Ba₅As₃O (I4/mcm, tetragonal)
functional: HSE
calculated band gap: 0.85 eV

ZnAlSbTe (P3m1, trigonal)
functional: HSE
calculated band gap: 1.49 eV

Cu₃TaTe₂Se₂ (Cmm2, orthorhombic)
functional: HSE
calculated band gap: 1.88 eV

BiZnO2Cl (P21/m)
functional: DD-RSH-CAM with spin-orbit coupling
calculated band gap: 5.32 eV

magnesium metaphosphate (C2/c, monoclinic)
functional: HSE
calculated band gap: 7.89 eV

Be₂SnGeSb₄ (I4̄, tetragonal)
functional: r2SCANh
calculated band gap: 0.63 eV

InNbO4 (C2/m)
functional: DD-RSH-CAM with spin-orbit coupling
calculated band gap: 6.49 eV

AgAlGeSe4 (I-4)
functional: HSE
calculated band gap: 2.39 eV
lab value: AgAlGeSe4 (phase not stated): optical gap = 2.02 eV (298 K)

SrTi(BO3)2 (R-3)
functional: HSE
calculated band gap: 4.83 eV

potassium hexafluorotantalate (P4₂/mcm, tetragonal)
functional: r²SCAN
calculated band gap: 7.10 eV

Ba₂Zr₇O₁₆ (R3̄, rhombohedral)
functional: an optimally tuned hybrid with spin-orbit coupling
calculated band gap: 6.05 eV

LiBa₂Ag₃Bi₄ (P4̄m2, tetragonal)
functional: GGA-PBEsol
calculated band gap: 0.00 eV

CaO₃ (Aea2, orthorhombic)
functional: evGW0
calculated band gap: 6.59 eV

CuV₂Te₄ (Pm, monoclinic)
functional: r²SCAN
calculated band gap: 0.00 eV

RbScO₂ (P6₃/mmc, hexagonal)
functional: HSE
calculated band gap: 5.09 eV

Tl₂PbZrSe₄ (C2/c, monoclinic)
functional: r2SCAN+rVV10
calculated band gap: 0.87 eV

Pb₂TeO₅ (C2/c, monoclinic)
functional: HSE
calculated band gap: 3.46 eV

Ta2Pt3Se8 (Pbam)
functional: HSE
calculated band gap: 1.17 eV

alphaII-vanadyl phosphate
functional: HSE
calculated band gap: 3.63 eV

Sc₃AsSe₂ (P3̄m1, trigonal)
functional: r²SCAN
calculated band gap: 0.00 eV

CuGaTeS (I2₁2₁2₁, orthorhombic)
functional: HSE
calculated band gap: 1.32 eV

potassium metaborate (R3̄c, rhombohedral)
functional: DD-RSH-CAM
calculated band gap: 9.05 eV

ordered HgSe₀.₇₅S₀.₂₅ (R3m, rhombohedral)
functional: r²SCAN
calculated band gap: 0.00 eV

RbGd₂CuSe₄ (Cmcm, orthorhombic)
functional: r²SCAN
calculated band gap: 1.14 eV